Crystal & Space group & Method & Remark & Result \\
\hline
SrV5As4O17 & P4 & r2SCAN+U & - & ρ$_{calc}$ 3.99 g cm⁻³ \\
Zn$_2$Pt$_2$W$_3$MoS$_{16}$ & Cmm2 & r2SCAN & - & optical dielectric constant calculated with r2SCAN 5.03 \\
Mg5Si3As6Te2 & I-43m & HSE06 & - & calculated band gap 1.79 eV \\
Rh$_4$Zn$_2$SnGe(112) slab & P4/mmm & r2SCAN & on (112), nearest to Rh & H$_2$ dissociation barrier starting from the gas-phase molecule at the r2SCAN level 0.02 eV \\
Ag$_2$Te$_3$O$_8$ & P2$_1$/c & HSE06 & - & calculated band gap 2.71 eV \\
V$_4$Mo$_3$Tc(100) slab & I4/mmm & r2SCAN & - & work function Φ 4.64 eV \\
TcGe & P213 & r2SCAN & - & modulus of rigidity 92 GPa; Young's modulus E 241 GPa \\
GdNi$_4$Si & Cmmm & PBEsol & - & ρ$_{calc}$ 8.79 g cm⁻³; density of states at the Fermi energy 0.64 per eV per atom \\
Ca$_{10}$AgO$_2$(PO$_4$)$_6$ & P$\bar{3}$ & HSE06 & - & calculated direct band gap 1.54 eV \\
CsV$_7$Cr$_2$Sn$_7$Sb$_4$ & Cmmm & r2SCAN+rVV10 & - & E$_f$ -0.17 eV atom⁻¹ \\
MnFe6B2 & Immm & r2SCAN & - & V/N 10.4 Å^3/atom \\
Cu$_7$NiO$_4$ & R$\bar{3}$m & r2SCAN & - & E$_f$ -0.46 eV atom⁻¹ \\
Pt$_3$In$_4$Sn & R$\bar{3}$m & r2SCAN+rVV10 & - & E$_f$ -0.54 eV atom⁻¹ \\
Sr$_2$MgPt$_2$(112) slab & Immm & r2SCAN & - & work function Φ 2.90 eV \\
LiGe2(AsO4)3 & R-3c & HSE06 & - & calculated direct band gap 4.34 eV; calculated band gap in the presence of spin-orbit coupling 4.34 eV \\
Na$_5$TlC$_{12}$(BH$_4$)$_2$ & P$\bar{3}$m1 & r2SCAN+rVV10 & - & ρ$_{calc}$ 2.58 g cm⁻³; energy above the lowest-energy combination of other phases 37 meV per atom; cohesive energy (E$_{coh}$) 4.87 eV atom⁻¹; density of states at the Fermi energy 0.19 per eV per atom \\